Calculated properties

We ran DFT (PBEsol) on Al (space group Fm-3m) (+1.6% biaxial strain in the (111) plane) and found that its e-ph resistivity at 300 K (I ∥ ab) is 2.473 uOhm cm, its c-axis ρ_e-ph at 300 K is 2.648 uOhm cm, its EPC constant λ is 0.440 and its electron mean free path λ (300 K) is 21.20 nm. When unstrained Al (Fm-3m) is measured, the resistivity is 2.655 μΩ cm (293 K, 99.96% pure) and the electron–phonon coupling constant is 0.4. When unstrained Al (fcc, Fm-3m) is measured, the resistivity is 2.7 μΩ cm (298 K).